Simulation summary

crystal, system, theory, remark, result
OH adsorbed on an α-cristobalite SiO2(101) slab carrying 4.9 Cl per nm², "coverage 0.61 per nm², intact", RPBE-D3//r²SCAN+rVV10, "not checked against measurements; at best metastable, as a reacted form is lower in r2SCAN+rVV10", adsorption energy E_ads (negative = exothermic) -0.34 eV
CH3CHCHC(CH3)O adsorbed on the Al/Ru termination of RuAl(110), -, r²SCAN+rVV10//rev-vdW-DF2, the same calculation in rev-vdW-DF2 missed its lab check; the slab's lower magnetic state isn't used, "E_ads (negative if bound) -2.69 eV; ΔE_form with CH4, H2O and H2 gases as the energy reference 3.40 eV"
SiH2(NEt2)2 adsorbed on bare GaAs(110), "coverage 0.55 per nm², intact", rev-vdW-DF2//r²SCAN+rVV10, the same calculation in r2SCAN+rVV10 missed its lab check, adsorption energy E_ads (negative = exothermic) -0.79 eV
"SiMe3Cl adsorbed on hydroxylated α-Al2O3(0001), with 5.1 terminal OH and 5.1 bridging OH per nm²", "coverage 0.73 per nm², intact", rev-vdW-DF2//r²SCAN+rVV10, "not checked against measurements; at best metastable, as a reacted form is lower in r2SCAN+rVV10", adsorption energy E_ads (negative = exothermic) -0.38 eV
Ru(CH2CHCHCH2)(PhEt) adsorbed on Ru(0001) precovered with 3.8 NH per nm², "1.59 nm² cell, PhEt: ethylbenzene", r²SCAN+rVV10//rev-vdW-DF2, the same calculation in rev-vdW-DF2 missed its lab check on clean surfaces; a bond is so stretched that an adsorbate may be little more than its pieces, E_ads (negative if bound) -2.78 eV; weakening of adsorption relative to the clean surface (positive if weaker) 1.23 eV
"adsorbed NiCl2 on NiAl(110) (mixed Al/Ni termination, CH3CH(CH2)CH3 precoverage 3.2 nm⁻²)", 0.94 nm² cell, r²SCAN+rVV10//rev-vdW-DF2, the same calculation in rev-vdW-DF2 missed its lab check on clean surfaces; it may split as it lands, E_ads (negative if bound) -2.83 eV; weakening of adsorption relative to the clean surface (positive if weaker) -0.06 eV
Mo(CO)6* on Si-terminated tetragonal MoSi2(112) with H* preadsorbed at 4.8 nm⁻², 1.65 nm² cell, optB88-vdW//rev-vdW-DF2, the same calculation in rev-vdW-DF2 missed its lab check on clean surfaces, E_ads (negative if bound) -0.62 eV
SiHCl3 adsorbed on Co/Si-terminated CoSi(100) precovered with 3.4 CO per nm², 1.17 nm² cell, rev-vdW-DF2, this method missed its lab check on clean surfaces; an adsorbed state may be short-lived, E_ads (negative if bound) -1.49 eV